Simulation summary

the (11-20) In3GaAlSb5 surface in R3m (9.0 Å film) was studied in HSE06 hybrid DFT, where its EA equals 3.7 eV. the (11-20) GaAlNAs surface in P3m1 (7.0 Å film) was studied in RPBE (remark: doubtful: it includes the strain energy of another functional's geometry), where its surface formation energy equals -0.3 J m⁻². LuInScAlO6 in R3 was studied in DFT (PBEsol), where its elastic stiffness coefficient c44 equals 75.24 GPa, its maximum zone-centre vibrational frequency of the computational cell equals 631.7 cm⁻¹, its formation energy referenced to the R3 phases of Lu2ScAlO6 and In2ScAlO6 equals -0.078 meV atom⁻¹, its ν (Hill average) equals 0.311, its longitudinal wave speed cL in a polycrystal equals 6.465 km s⁻¹ and its transverse sound velocity vt of the polycrystalline aggregate equals 3.383 km s⁻¹. Within PET-OMAD-S (machine-learned potential), the (001) TaAs2 surface in C2/m (13.5 Å film) is found to have a surface formation energy of 2.0 J m⁻². The (100) surface of SnGe in Fmmm (11.0 Å film) was studied in r2SCAN+SOC (remark: doubtful: it includes the strain energy of another functional's geometry), where its surface formation energy equals 0.4 J m⁻². A (001) film of InAs (about 14 Å thick) was studied in DFT (PBEsol), where its vacuum work function equals 4.7 eV. Within r2SCAN+rVV10, ScNbRu2Si2 in Pmn21 is found to have a near-Fermi-level density of states (DOS, window half-width ≈ 0.4 eV) of 0.490 states/eV per atom. An ultrathin sheet of CoCrS2Br2 in Pmm2 (2 layers) was studied in rev-vdW-DF2 (remark: doubtful), where its vacuum work function equals 6.0 eV. SnGeBi2Sb2Te8 in Cm was studied in HSE06@PBE (remark: doubtful: the step to a band edge, which was taken from another method's bands, may not hold here), where its calculated band-gap energy equals 0.2 eV. Within DFT (PBEsol), Cu3TaSe3S in R3m is found to have a static k value of 8. Within DFT (PBEsol), La4CuNiO8 in Cmmm is found to have a largest local magnetic moment (spin contribution) of 0.383 Bohr magnetons and a formation energy referenced to the I4/mmm phases of La2CuO4 and La2NiO4 of 5.831 meV atom⁻¹. Na3Ag5Se4 in P-43m was studied in DFT-LDA, where its maximum zone-centre vibrational frequency of the computational cell equals 226.8 cm⁻¹ and its formation energy referenced to the Fm-3m phases of Na2Se and Ag2Se equals -8.686 meV atom⁻¹. the (001) KNaTe surface in Pnma (9.2 Å film) was studied in MACE-MPA-0 (machine-learned potential), where its surface formation energy equals 0.3 J m⁻². An ultrathin sheet of 1T-CrTe2 (2 layers) was studied in r2SCAN+rVV10, where its total magnetic moment per atom equals 0.9 μB/atom. Within HSE06 hybrid DFT, Bi4O4Cl3Br in Amm2 is found to have a calculated band-gap energy of 3.4 eV. Within r2SCAN meta-GGA, In2GaAl3N6 in P31m is found to have a compression modulus of 181 GPa. Within r2SCAN+D3(BJ), neutral antisite Se on the Hf sublattice in Hf2ZrS4Se2 in C2/m (27-atom cell, from the pure elements) is found to have a formation energy of 6.1 eV. Within CHGNet 0.3.0 (machine-learned potential), the (010) brookite TiO2 surface (4.6 Å film) is found to have a surface formation energy of 0.6 J m⁻². As measured, TiO2 (brookite, Pbca) has a mean surface energy of 1 J/m² (calorimetry). Within r2SCAN meta-GGA, the (110) TiCrN2 surface in P4/mmm (6.2 Å film) is found to have a calculated band-gap energy of 0.0 eV. Within PET-MAD-S 1.6 (machine-learned potential), a neutral missing P atom in SrSnP in P4/nmm (24-atom cell, from the pure elements) is found to have a formation energy of 1.3 eV. The (110) surface of V2CN in P4/mmm (4.1 Å film) was studied in r2SCAN meta-GGA, where its near-Fermi-level density of states (DOS, window half-width ≈ 0.2 eV) equals 0.984 states/eV per atom. ZrTiN2 in P-6m2 was studied in DFT-LDA (remark: doubtful), where its average Fermi velocity equals 4.159 10⁵ m/s. Within rSCAN, Sn substituting for Al (next to 1 As and 3 P) in Al2PAs in R3m (1 in 14) (remark: doubtful: it includes the strain energy of another functional's geometry) is found to have an energy of substitution of 2.3 eV. Within DFT-LDA, a neutral missing Te atom (next to 3 Ge) in a sheet of GeSb2SeTe3 (28-atom cell) is found to have a distance between the outermost atomic planes of 10.68 angstrom, a mean radial shift ⟨Δr⟩ of the defect's first neighbours (negative if inward) of 0.239 angstrom and a largest host-atom relaxation distance of 0.244 angstrom.